Simulation summary

At the HISS level, NbVC(010) surface in No. 12 (4.5 Å thick film) shows a theoretical band gap E_g of 0.00 eV.

At the DFT (PBEsol) level, NbPd2Al3 in No. 123 shows a theoretical band gap E_g of 0.00 eV.

According to HSE06 hybrid DFT, FrAg2CuS2 in No. 12 has a theoretical band gap E_g of 2.99 eV.

According to HSE06 hybrid DFT, the (010) surface of SnSi3CGe3 in Amm2 (20.6 Å film) has a theoretical band gap E_g of 0.00 eV.

According to HSE06 hybrid DFT, Cs2AgNbS4(010) surface in No. 70 (17.6 Å thick film) has a theoretical band gap E_g of 2.62 eV.

At the HSE06 hybrid DFT level, the (001) surface of MgZnTe2 in Pnma (11.5 Å film) shows a theoretical band gap E_g of 2.59 eV.

At the HSE06 hybrid DFT level, MoRuNi(010) surface in No. 11 (4.2 Å thick film) shows a theoretical band gap E_g of 0.00 eV.

At the HSE06 hybrid DFT level, the (001) surface of MnNiP in P4/nmm (11.6 Å film) shows a theoretical band gap E_g of 0.00 eV.

At the HSE06 hybrid DFT level, CsBi2F7(100) surface in No. 65 (7.3 Å thick film) shows a theoretical band gap E_g of 5.06 eV.

At the HSE06 hybrid DFT level, CdSiSbAs in No. 24 shows a theoretical band gap E_g of 0.89 eV.

According to DFT (PBEsol), the (010) surface of Y4N2S2Se in C2/m (5.7 Å film) has a theoretical band gap E_g of 0.87 eV.

According to HSE06 hybrid DFT, Ba2Pd6GeAs in No. 166 has a theoretical band gap E_g of 0.00 eV.

According to r²SCAN+SOC, the (100) surface of Pt4ZnAl3 in I4/mmm (6.0 Å film) has a theoretical band gap E_g of 0.00 eV.

According to HSE06 hybrid DFT, a (001) film of NdTeCl (about 8 Å thick) has a theoretical band gap E_g of 1.80 eV.

At the DFT (PBEsol) level, brookite TiO2(010) surface (4.6 Å thick film) shows a theoretical band gap E_g of 3.39 eV. Experiment gives bulk TiO2 (brookite, Pbca) a band gap of 3.2 eV (approximate).

According to HSE06 hybrid DFT, Zn5CdBe2S4Te4 in No. 8 has a theoretical band gap E_g of 1.62 eV.